Relaxed structures from a DFT study of Cu on Ga's site at the Ga core of the 30° Shockley partial in GaSb (F-43m)

They can include metastable forms and reference structures, such as a clean host or a free molecule. Learned potentials proposed many of the starting structures, and made any amorphous part.

The defect in the dipole's cell (CuGa287Sb288), relaxed in r2SCAN:
576
Lattice="23.1983 -21.2788 1.0439 21.9976 21.2788 -0.9209 0 0 17.3492" pbc="T T T"
Sb 13.516 10.175 -0.379
Ga 31.076 11.063 -0.314
Sb 18.608 6.635 -0.191
Sb 26.134 6.62 -0.152
Ga 21.118 7.51 -0.155
Ga 28.627 7.506 -0.206
Sb 21.086 10.166 -0.176
Sb 28.592 10.157 -0.22
Ga 23.593 11.045 -0.168
Ga 16.04 11.055 -0.249
Sb 16.064 13.72 -0.231
Ga 18.587 14.599 -0.153
Ga 26.091 14.586 -0.166
Sb 23.711 3.082 -0.061
Ga 18.677 3.982 -0.114
Ga 26.204 3.966 -0.083
Sb 23.591 13.702 -0.138
Sb 26.117 17.242 -0.093
Sb 18.65 17.257 -0.077
Ga 21.172 18.155 -0.041
Sb 21.35 -0.45 0.085
Ga 16.467 0.449 0.07
Ga 23.842 0.43 0.069
Sb 19.006 -3.984 0.234
Ga 21.501 -3.101 0.204
Sb 14.022 -0.481 0.157
Ga 14.038 -3.143 0.309
Ga 29.052 -3.11 0.289
Sb 31.686 -7.516 0.448
Ga 11.609 -6.826 0.501
Sb 11.628 -4.213 0.509
Sb 34.215 -3.896 0.457
Sb 9.078 -7.583 0.638
Ga 34.204 -6.575 0.553
Ga 6.605 -3.131 0.768
Ga 36.758 -3.026 0.905
Sb 6.648 -0.454 0.925
Ga 4.211 0.479 1.03
Sb 44.568 -0.455 1.152
Ga 42.083 0.447 1.193
Sb 36.906 -0.37 1.322
Sb 4.565 3.119 1.297
Ga 7.121 3.985 1.373
Sb 7.179 6.646 1.481
Ga 37.307 4.046 1.592
Sb 37.351 6.689 1.646
Ga 9.716 7.494 1.699
Sb 12.362 3.043 1.837
Sb 34.814 3.234 1.816
Ga 32.348 7.595 1.821
Sb 32.335 10.227 1.841
Ga 12.255 11.09 1.763
Sb 14.813 6.632 1.871
Sb 17.312 10.172 1.932
Sb 10.366 -0.674 2.004
Ga 14.869 3.973 1.958
Ga 29.95 3.981 2.023
Sb 22.377 6.623 2.025
Sb 29.885 6.639 1.957
Ga 17.331 7.514 1.962
Ga 24.879 7.502 2.017
Sb 24.843 10.156 1.998
Ga 27.341 11.037 1.957
Ga 19.827 11.052 1.989
Sb 19.839 13.71 2.017
Sb 27.33 13.688 1.985
Ga 22.349 14.595 2.04
Sb 19.948 3.09 2.08
Sb 27.465 3.087 2.092
Ga 22.449 3.969 2.095
Sb 22.4 17.252 2.119
Ga 24.906 18.15 2.102
Sb 32.489 -0.442 2.193
Ga 27.589 0.432 2.228
Ga 22.759 -17.268 2.334
Sb 25.109 -0.459 2.251
Sb 17.619 -0.447 2.3
Ga 12.736 0.436 2.269
Ga 20.109 0.442 2.258
Sb 20.254 -18.169 2.359
Sb 22.83 -14.613 2.422
Ga 25.341 -13.728 2.439
Ga 22.827 -6.643 2.449
Sb 22.767 -3.99 2.384
Ga 17.758 -3.1 2.404
Ga 25.268 -3.111 2.394
Ga 17.843 -13.707 2.484
Sb 17.851 -11.057 2.518
Sb 25.366 -11.071 2.476
Ga 20.349 -10.177 2.473
Ga 27.881 -10.192 2.526
Sb 20.326 -7.524 2.461
Sb 27.873 -7.534 2.504
Ga 15.315 -6.655 2.539
Sb 15.275 -4.002 2.487
Sb 30.348 -3.988 2.498
Ga 30.388 -6.647 2.588
Ga 10.335 -3.263 2.615
Ga 32.857 -3.059 2.554
Ga 34.793 0.711 2.627
Sb 32.94 -11.105 2.695
Ga 12.847 -10.208 2.663
Sb 12.834 -7.569 2.696
Sb 35.475 -7.511 2.751
Ga 7.824 -6.714 2.825
Sb 7.838 -4.071 2.883
Ga 38.007 -6.654 2.971
Sb 38.06 -3.991 3.04
Ga 8.106 0.451 2.989
Ga 40.608 -3.126 3.146
Sb 3.047 -0.46 3.2
Ga 0.575 0.455 3.249
Sb 40.879 -0.469 3.36
Ga 38.41 0.4 3.413
Sb 8.431 3.065 3.529
Sb 38.537 3.088 3.704
Ga 36.112 7.562 3.834
Ga 10.998 3.88 3.928
Sb 10.995 6.569 3.901
Ga 33.631 4.175 3.988
Sb 33.59 6.783 3.985
Ga 13.515 7.495 4.013
Sb 13.517 10.173 3.958
Ga 31.086 11.071 4.032
Sb 18.601 6.628 4.148
Ga 28.633 7.519 4.128
Sb 28.596 10.17 4.119
Ga 16.04 11.053 4.087
Sb 16.062 13.718 4.106
Sb 16.154 3.089 4.172
Sb 31.215 3.092 4.179
Ga 18.67 3.972 4.227
Sb 26.141 6.625 4.187
Ga 21.112 7.508 4.184
Sb 21.086 10.165 4.161
Ga 23.594 11.048 4.169
Sb 23.601 13.706 4.198
Ga 18.585 14.592 4.19
Ga 26.105 14.594 4.171
Sb 26.152 17.253 4.242
Sb 23.719 3.086 4.278
Ga 26.21 3.97 4.252
Sb 18.642 17.25 4.271
Ga 21.161 18.149 4.302
Sb 28.816 -0.456 4.433
Sb 21.394 -0.45 4.423
Ga 16.298 0.446 4.437
Ga 23.878 0.436 4.414
Ga 31.288 0.413 4.381
Sb 23.998 -18.162 4.493
Ga 19.019 -17.269 4.548
Ga 26.519 -17.263 4.517
Ga 21.512 -3.102 4.545
Sb 19.083 -14.612 4.631
Sb 26.594 -14.607 4.611
Ga 21.583 -13.723 4.6
Sb 21.599 -11.066 4.638
Ga 24.105 -10.184 4.64
Sb 24.088 -7.528 4.626
Ga 19.077 -6.642 4.631
Sb 19.02 -3.99 4.571
Sb 26.544 -3.997 4.585
Ga 29.05 -3.103 4.629
Sb 13.795 -0.475 4.551
Ga 29.118 -13.728 4.682
Sb 29.156 -11.064 4.709
Ga 16.605 -10.178 4.698
Sb 16.583 -7.529 4.692
Ga 26.599 -6.652 4.657
Ga 14.01 -3.123 4.65
Sb 14.119 -11.082 4.792
Ga 31.682 -10.184 4.835
Sb 31.697 -7.507 4.781
Ga 11.545 -6.644 4.849
Sb 34.246 -3.885 4.785
Ga 34.218 -6.572 4.88
Sb 11.521 -3.975 4.863
Sb 9.068 -7.563 4.983
Ga 6.664 -3.145 5.1
Ga 36.821 -3.089 5.218
Sb 6.91 -0.478 5.206
Ga 34.902 0.707 5.153
Ga 4.407 0.451 5.325
Sb 44.527 -0.461 5.521
Sb 37.197 -0.463 5.608
Ga 42.06 0.453 5.575
Sb 4.591 3.109 5.625
Ga 7.134 3.978 5.692
Sb 7.189 6.642 5.806
Ga 37.353 4.072 5.89
Sb 37.369 6.707 5.979
Ga 9.722 7.495 6.029
Sb 34.887 3.204 6.073
Ga 12.256 11.091 6.098
Sb 12.322 3.024 6.194
Sb 14.8 6.616 6.214
Ga 32.352 7.585 6.182
Sb 32.338 10.219 6.19
Ga 14.848 3.95 6.303
Ga 29.95 3.982 6.326
Sb 29.884 6.639 6.293
Ga 17.322 7.503 6.299
Sb 17.308 10.163 6.267
Sb 24.839 10.156 6.337
Ga 19.825 11.045 6.326
Ga 27.337 11.033 6.298
Sb 27.322 13.684 6.331
Sb 19.951 3.092 6.417
Sb 27.467 3.086 6.432
Ga 22.451 3.972 6.431
Sb 22.377 6.625 6.361
Ga 24.878 7.503 6.352
Sb 19.842 13.704 6.355
Ga 22.352 14.593 6.375
Ga 24.914 18.156 6.429
Sb 32.779 -0.37 6.476
Sb 22.407 17.251 6.451
Sb 17.645 -0.453 6.573
Sb 25.119 -0.455 6.613
Ga 20.124 0.443 6.561
Ga 27.605 0.434 6.598
Sb 20.255 -18.162 6.698
Ga 22.761 -17.262 6.675
Sb 22.773 -3.986 6.728
Ga 17.758 -3.106 6.728
Ga 25.277 -3.108 6.736
Sb 22.83 -14.606 6.761
Ga 17.861 -13.699 6.816
Ga 25.34 -13.716 6.778
Sb 25.371 -11.059 6.812
Ga 20.355 -10.171 6.813
Sb 20.329 -7.519 6.804
Sb 27.889 -7.518 6.84
Ga 22.831 -6.64 6.79
Sb 15.277 -4.009 6.806
Sb 30.381 -3.961 6.826
Ga 12.568 0.421 6.769
Sb 17.857 -11.05 6.857
Ga 27.888 -10.179 6.866
Ga 15.32 -6.662 6.862
Ga 30.41 -6.628 6.921
Ga 32.894 -3.014 6.868
Sb 32.943 -11.104 7.03
Ga 12.849 -10.219 6.959
Sb 12.838 -7.579 6.958
Sb 35.473 -7.508 7.088
Ga 10.303 -3.256 7.141
Ga 7.815 -6.721 7.177
Ga 38.008 -6.67 7.317
Sb 7.813 -4.082 7.261
Sb 38.063 -4.008 7.396
Ga 40.604 -3.126 7.496
Sb 3.101 -0.452 7.471
Ga 0.624 0.457 7.547
Ga 7.933 0.478 7.495
Sb 40.836 -0.462 7.742
Sb 10.287 -0.665 7.754
Ga 38.382 0.492 7.789
Sb 8.391 3.089 7.885
Sb 38.537 3.145 8.043
Sb 10.983 6.577 8.242
Ga 36.119 7.577 8.169
Ga 10.976 3.892 8.277
Ga 33.642 4.043 8.276
Sb 33.629 6.693 8.307
Sb 13.514 10.176 8.296
Ga 13.508 7.498 8.351
Ga 16.043 11.044 8.424
Ga 31.076 11.063 8.371
Sb 16.069 13.706 8.446
Sb 16.171 3.087 8.507
Sb 31.194 3.119 8.515
Sb 18.605 6.637 8.486
Sb 26.133 6.621 8.525
Ga 21.115 7.512 8.521
Ga 28.628 7.503 8.468
Sb 21.084 10.167 8.501
Sb 28.592 10.155 8.456
Ga 23.59 11.047 8.508
Sb 23.589 13.703 8.54
Ga 18.59 14.592 8.525
Ga 26.089 14.588 8.511
Ga 31.458 0.477 8.647
Sb 23.714 3.083 8.615
Ga 18.674 3.984 8.561
Ga 26.207 3.968 8.59
Sb 26.115 17.244 8.586
Sb 18.655 17.252 8.61
Ga 21.177 18.152 8.638
Sb 28.954 -0.448 8.746
Ga 16.46 0.449 8.745
Sb 24.007 -18.161 8.827
Ga 26.528 -17.265 8.844
Sb 14.016 -0.482 8.832
Sb 21.352 -0.449 8.767
Ga 23.846 0.431 8.758
Ga 19.04 -17.26 8.894
Sb 26.599 -14.608 8.939
Ga 21.588 -13.718 8.94
Sb 19.007 -3.985 8.909
Sb 26.568 -3.983 8.922
Ga 21.501 -3.1 8.881
Sb 19.087 -14.603 8.973
Ga 29.125 -13.738 9.013
Sb 21.607 -11.061 8.976
Sb 29.157 -11.071 9.044
Ga 16.597 -10.179 9.035
Ga 24.113 -10.177 8.979
Sb 16.568 -7.528 9.032
Sb 24.102 -7.52 8.963
Ga 19.064 -6.639 8.97
Ga 26.614 -6.64 8.994
Ga 14.036 -3.144 8.983
Ga 29.086 -3.102 8.967
Sb 14.098 -11.055 9.129
Sb 31.693 -7.509 9.12
Sb 34.222 -3.893 9.121
Ga 31.681 -10.188 9.171
Ga 11.608 -6.825 9.176
Ga 34.214 -6.582 9.223
Sb 11.626 -4.213 9.184
Sb 9.077 -7.583 9.319
Ga 6.603 -3.129 9.447
Ga 36.782 -3.123 9.561
Sb 6.645 -0.452 9.606
Ga 4.208 0.479 9.713
Sb 44.594 -0.46 9.844
Sb 37.124 -0.467 9.925
Ga 42.121 0.451 9.906
Sb 4.563 3.12 9.974
Ga 7.119 3.986 10.048
Sb 7.177 6.646 10.156
Ga 37.38 4.077 10.264
Sb 37.368 6.713 10.319
Ga 9.714 7.494 10.373
Ga 12.251 11.091 10.438
Ga 34.883 0.712 10.503
Sb 12.36 3.044 10.512
Sb 34.867 3.308 10.504
Sb 14.811 6.634 10.546
Ga 32.369 7.557 10.494
Sb 32.344 10.199 10.511
Ga 14.867 3.975 10.633
Sb 29.892 6.635 10.629
Ga 17.329 7.516 10.639
Sb 17.309 10.174 10.612
Ga 27.339 11.036 10.632
Sb 10.364 -0.674 10.68
Ga 29.95 3.98 10.701
Sb 22.375 6.624 10.699
Ga 24.877 7.503 10.692
Sb 24.841 10.157 10.673
Ga 19.825 11.052 10.666
Sb 19.836 13.71 10.7
Sb 27.329 13.687 10.66
Ga 22.347 14.595 10.719
Sb 19.945 3.091 10.754
Sb 27.47 3.082 10.763
Ga 22.447 3.971 10.768
Sb 22.397 17.252 10.802
Ga 24.904 18.15 10.782
Sb 25.157 -0.453 10.917
Ga 12.733 0.437 10.944
Ga 20.1 0.443 10.931
Ga 27.659 0.43 10.899
Sb 20.262 -18.162 11.044
Ga 22.766 -17.264 11.013
Sb 17.612 -0.449 10.973
Sb 32.601 -0.444 10.955
Sb 22.834 -14.608 11.099
Ga 25.345 -13.723 11.114
Ga 20.356 -10.17 11.147
Sb 20.332 -7.518 11.134
Ga 22.834 -6.637 11.122
Sb 22.777 -3.984 11.056
Ga 17.756 -3.101 11.078
Ga 25.281 -3.106 11.067
Ga 17.864 -13.697 11.159
Sb 25.372 -11.064 11.15
Sb 17.858 -11.049 11.192
Ga 27.887 -10.185 11.201
Sb 27.885 -7.524 11.179
Ga 15.314 -6.659 11.212
Sb 15.274 -4.006 11.161
Sb 30.378 -3.975 11.18
Ga 12.849 -10.216 11.334
Ga 30.404 -6.64 11.266
Ga 10.334 -3.263 11.289
Ga 32.915 -3.096 11.266
Sb 32.938 -11.105 11.37
Sb 12.834 -7.575 11.368
Sb 35.468 -7.509 11.434
Ga 7.822 -6.713 11.502
Ga 38.006 -6.674 11.646
Sb 7.838 -4.07 11.559
Sb 38.056 -4.018 11.732
Ga 8.107 0.452 11.666
Ga 40.594 -3.128 11.823
Sb 3.046 -0.46 11.887
Ga 0.573 0.455 11.948
Sb 40.842 -0.464 12.036
Ga 38.384 0.462 12.165
Sb 8.431 3.067 12.204
Sb 38.527 3.133 12.419
Ga 36.119 7.56 12.519
Ga 10.998 3.881 12.603
Sb 10.993 6.571 12.575
Sb 13.514 10.176 12.635
Ga 33.615 4.112 12.746
Sb 33.61 6.735 12.658
Ga 13.514 7.497 12.688
Ga 31.092 11.059 12.699
Sb 16.153 3.089 12.845
Sb 18.599 6.629 12.824
Ga 28.636 7.515 12.803
Sb 21.085 10.165 12.837
Sb 28.598 10.167 12.79
Ga 23.593 11.048 12.845
Ga 16.036 11.06 12.768
Sb 16.053 13.726 12.796
Ga 26.105 14.593 12.846
Sb 23.718 3.085 12.946
Sb 31.189 3.097 12.872
Ga 18.669 3.973 12.901
Ga 26.21 3.969 12.926
Sb 26.143 6.623 12.857
Ga 21.111 7.508 12.859
Sb 23.601 13.706 12.875
Ga 18.576 14.6 12.867
Sb 26.154 17.252 12.918
Sb 18.626 17.26 12.955
Ga 21.148 18.152 12.98
Sb 21.398 -0.45 13.084
Sb 28.891 -0.455 13.106
Ga 16.296 0.445 13.112
Ga 23.884 0.435 13.067
Sb 23.996 -18.162 13.175
Ga 19.022 -17.262 13.235
Ga 26.518 -17.263 13.195
Sb 19.021 -3.99 13.243
Ga 21.513 -3.102 13.214
Sb 13.794 -0.476 13.224
Ga 31.381 0.448 13.174
Sb 19.085 -14.604 13.314
Sb 26.592 -14.608 13.287
Ga 21.585 -13.719 13.277
Sb 21.601 -11.062 13.313
Ga 24.107 -10.181 13.315
Sb 24.092 -7.524 13.3
Ga 19.077 -6.643 13.304
Ga 26.603 -6.649 13.332
Sb 26.554 -3.992 13.256
Ga 14.01 -3.125 13.324
Ga 29.066 -3.107 13.313
Ga 29.116 -13.73 13.358
Sb 29.152 -11.067 13.385
Ga 16.605 -10.18 13.373
Sb 16.583 -7.531 13.365
Sb 14.117 -11.085 13.465
Ga 31.678 -10.188 13.511
Sb 31.691 -7.513 13.463
Ga 11.546 -6.649 13.523
Sb 11.522 -3.98 13.535
Sb 34.246 -3.893 13.509
Ga 34.207 -6.572 13.568
Sb 9.071 -7.573 13.652
Ga 6.666 -3.144 13.775
Ga 36.82 -3.048 13.887
Sb 6.913 -0.478 13.882
Ga 4.412 0.451 14.005
Sb 44.487 -0.457 14.204
Sb 36.961 -0.413 14.18
Ga 42.001 0.445 14.278
Sb 4.592 3.108 14.3
Ga 7.135 3.978 14.367
Sb 7.189 6.642 14.481
Ga 37.291 4.104 14.61
Cu 34.848 0.712 14.717
Sb 37.37 6.731 14.671
Ga 9.721 7.495 14.704
Sb 34.867 3.169 14.815
Ga 12.253 11.093 14.776
Sb 12.323 3.024 14.868
Sb 14.799 6.617 14.888
Ga 32.363 7.567 14.857
Sb 17.307 10.166 14.944
Sb 32.341 10.206 14.855
Ga 14.849 3.951 14.978
Ga 29.935 3.988 15.035
Sb 22.379 6.623 15.033
Sb 29.885 6.641 14.967
Ga 17.321 7.505 14.975
Ga 24.88 7.501 15.025
Sb 24.842 10.154 15.009
Ga 19.823 11.048 15.001
Ga 27.339 11.032 14.97
Sb 19.839 13.707 15.028
Sb 27.325 13.682 15.003
Ga 22.35 14.594 15.049
Sb 19.952 3.091 15.088
Sb 27.458 3.083 15.103
Ga 22.453 3.97 15.103
Sb 22.404 17.252 15.124
Ga 24.912 18.155 15.102
Sb 17.648 -0.454 15.243
Ga 20.129 0.442 15.227
Ga 27.594 0.427 15.243
Sb 25.11 -0.459 15.264
Sb 32.737 -0.401 15.309
Sb 20.24 -18.169 15.386
Ga 22.748 -17.268 15.355
Sb 22.821 -14.613 15.439
Sb 22.771 -3.987 15.398
Ga 17.759 -3.106 15.401
Ga 25.273 -3.11 15.405
Ga 12.572 0.421 15.444
Ga 17.861 -13.687 15.499
Ga 25.331 -13.724 15.454
Sb 25.361 -11.069 15.488
Sb 17.86 -11.042 15.535
Ga 20.356 -10.166 15.488
Ga 27.876 -10.194 15.542
Sb 20.33 -7.516 15.478
Sb 27.871 -7.537 15.517
Ga 15.32 -6.663 15.537
Ga 22.831 -6.64 15.463
Sb 15.277 -4.01 15.48
Sb 30.355 -3.996 15.513
Ga 12.849 -10.222 15.635
Sb 12.838 -7.582 15.632
Ga 30.385 -6.652 15.602
Ga 32.846 -3.029 15.582
Sb 32.941 -11.105 15.706
Sb 35.466 -7.508 15.771
Ga 7.818 -6.724 15.845
Ga 10.307 -3.258 15.814
Sb 7.817 -4.085 15.932
Ga 37.991 -6.637 16
Sb 38.03 -3.972 16.087
Sb 3.094 -0.453 16.142
Ga 40.571 -3.107 16.174
Ga 0.614 0.454 16.215
Ga 7.94 0.478 16.168
Sb 10.292 -0.667 16.427
Sb 40.697 -0.44 16.421
Ga 38.172 0.464 16.435
Sb 8.394 3.089 16.559
Sb 38.494 3.123 16.726
Sb 10.984 6.578 16.917
Ga 36.1 7.584 16.858
Ga 10.978 3.893 16.952
Ga 33.635 4.068 16.962
Sb 33.609 6.71 17.01
Ga 13.509 7.498 17.026
Sb 16.174 3.086 17.181
Sb 31.186 3.11 17.196
Ga 31.305 0.449 17.32
Sb 28.841 -0.461 17.431
Sb 24.005 -18.164 17.5
Ga 26.527 -17.267 17.518
Ga 18.997 -17.275 17.572
Sb 26.597 -14.611 17.614
Ga 21.574 -13.727 17.617
Sb 24.089 -7.531 17.639
Ga 19.064 -6.638 17.645
Sb 26.544 -3.998 17.597
Sb 19.073 -14.615 17.651
Ga 29.123 -13.741 17.688
Sb 21.598 -11.069 17.651
Sb 29.153 -11.075 17.719
Ga 16.594 -10.176 17.713
Ga 24.103 -10.186 17.655
Sb 16.568 -7.525 17.708
Ga 26.598 -6.653 17.669
Sb 14.095 -11.049 17.81
Ga 31.677 -10.191 17.847
